| compound | symmetry | method | formation energy from the elements [eV atom⁻¹] |
|---|---|---|---|
| BaLa2In2S7 | Pbam | r2SCAN+D3 | -1.86 |